[r²SCAN+rVV10 + harmonic transition-state theory] O DB with three Hf back bonds near the amorphous HfO2/monolayer MoS2 interface, 1.8 Å into the amorphous HfO2 from interface 1, total charge 0, reaction: O-H + H′2 → O-H′ + HH′ (remark: one path at one site in one model; only H's modes are counted; no tunnelling; not checked against measurements): kinetic isotope effect on the forward rate, hydrogen over deuterium (at 125 °C) = 1.1, kinetic isotope effect on the forward rate, hydrogen over deuterium (at 400 °C) = 1.4, kinetic isotope effect on the reverse rate, hydrogen over deuterium (at 125 °C) = 1.1, kinetic isotope effect on the reverse rate, hydrogen over deuterium (at 400 °C) = 1.4
[rev-vdW-DF2] gaseous Mo(C5H4tBu)2O, from the crystal with space group C2/c, 2 formula units per primitive cell: dipole moment = 2.51 D, mean Mo-O bond length = 1.727 Å, mean Mo-C bond length = 2.386 Å
[r²SCAN ΔSCF on r²SCAN+rVV10 geometries] α-Al2O3 (0001) (hydroxylated, bridging OH: 15.3 nm⁻²), C atom (bonded to 3 H and Ga; one of 3 alike) of intact adsorbed GaMe3, surface coverage 0.73 nm⁻² (remark: not checked against measurements): core-level C 1s binding-energy shift (relative to C bonded to 3 H and Ga in gaseous GaMe3) = -1.57 eV, initial-state part of the C 1s shift (relative to C bonded to 3 H and Ga in gaseous GaMe3) = -0.64 eV, final-state (screening) part of the C 1s shift (relative to C bonded to 3 H and Ga in gaseous GaMe3) = -0.93 eV
[r²SCAN on r²SCAN+rVV10 geometries] hydroxylated monoclinic HfO2(-111) surface (2.3 terminal OH/nm², 2.3 bridging OH/nm²), Cl atom (bonded to Hf of the surface; accepting an H bond from O) of reacted ZrCl4 (split into Cl3Zr (on Hf and O) and Cl (on Hf)), surface coverage 0.76 nm⁻² (remark: other products may be lower): Bader charge of Cl (ground state) = -0.68 e, Bader charge of Cl (with the core hole, counting its charge) = 0.05 e, adsorbate's gain of Bader electrons with the core hole (which overstates the charge transfer) = 0.24
[r²SCAN+rVV10] a free-standing (110) film of 8 cation layers cut from monoclinic (P21/c) ZrO2, with 1 × (O replaced by 2 F) on each face per 39 Å² cell (remark: not checked against measurements; the k-mesh can miss a band edge): electron affinity (from the bulk band edge, mean of both faces) = 4.17 eV
[optB88-vdW//rev-vdW-DF2] Mo(321) surface reaction H* + AlCl* → HCl* + Al* (remark: the same calculation in rev-vdW-DF2 missed its lab check; no saddle, and the path may rise further; the top lies below the separated reactants or products): energy of the proposed path's top above the separately adsorbed reactants = 2.04 eV
[r²SCAN on HSE06 geometries] diamond cubic Si, substitutional Co impurity (Co_Si), charge -1, spin 1, about Cs symmetry, nucleus: Si with 4 Si at 2.35 to 2.36 Å, 5.93 Å from the atom with the most spin, mean of 4 alike (remark: the isotropic part lacks core polarization): isotropic ²⁹Si hyperfine coupling a = -9.08 MHz, axial ²⁹Si hyperfine coupling b (A∥ = a + 2b) = -1.06 MHz
[transition-state theory with Eckart tunneling on PW6B95-D3(BJ)//ωB97X-D3(BJ)] the gas-phase ligand exchange NbH3Cp2 + SiH3N(CH3)2 → NbH2(N(CH3)2)Cp2 + SiH4 (remark: not checked against measurements): log10 of the rate constant in cm³ molecule⁻¹ s⁻¹ (100 °C, high-pressure limit) = -35.2, log10 of the rate constant in cm³ molecule⁻¹ s⁻¹ (200 °C, high-pressure limit) = -31.3, log10 of the rate constant in cm³ molecule⁻¹ s⁻¹ (300 °C, high-pressure limit) = -28.7, log10 of the rate constant in cm³ molecule⁻¹ s⁻¹ (400 °C, high-pressure limit) = -26.8
[transition-state theory on HSE06-D3(BJ)//r²SCAN+rVV10] amorphous WO3 with 4.1 OH/nm² (model of the native oxide on W), reaction Hacac → acac* + H* (by O-H scission; Hacac = acetylacetone (enol)), surface cell area 1.46 nm², p = 10 Pa (remark: r2SCAN+rVV10 missed its lab check on sticking probabilities; from a constrained structure, not a true saddle; one patch of a glass that a learned potential made; with estimated vibrations): Arrhenius activation energy of the reaction from the adsorbed state (250 °C) = 0.82 eV, log10 of the rate constant of the reaction from the adsorbed state in s⁻¹ (250 °C) = 5.1, log10 of the reverse rate constant in s⁻¹ (250 °C) = 4.1, log10 of the forward rate per site in s⁻¹, ignoring the reverse reaction (250 °C) = -0.3
[ωB97M-V/C-PCM//B3LYP-D4] solution-phase reaction CH3C(O)OOH + SiF2(OH)(SiH3) → CH3COOH + SiF2(OH)(OSiH3) (solvent: water), purely implicit solvation in pure water, undissociated molecules at 1 M (remark: checked against only a few measurements): Gibbs energy of reaction at 25 °C = -542.1 kJ/mol
[ωB97X-D3(BJ)] the transition state of the gas-phase protolysis Si(CH3)3(N(CH3)2) + HCOOH → Si(CH3)2(N(CH3)2)(OCHO) + CH4, singlet path: Si-C distance (breaking bond) = 2.15 Å, Si-C Mayer bond order (breaking bond) = 0.61, H-O distance (breaking bond) = 1.37 Å, H-O Mayer bond order (breaking bond) = 0.36, Si-O distance (forming bond) = 2.30 Å, Si-O Mayer bond order (forming bond) = 0.36
[LAK on r²SCAN geometries] amorphous InGaZnO4 of low density (5.53 g/cm³), O atom (bonded to 1 In, 1 Ga and 2 Zn; 3.74 Å from the defect) at interstitial H (charge -1; as a hydroxyl; nearest metals Ga at 2.4 Å, Zn at 2.5 Å, Ga at 2.7 Å, In at 2.9 Å and Zn at 3.0 Å) (remark: such values missed their lab check; a learned potential made the glass; metals trap two of the electrons, and in HSE06 such forms are almost never as stable as charge +1; includes a lasting rearrangement of the glass): quadrupole coupling C_Q of ¹⁷O = -1.63 MHz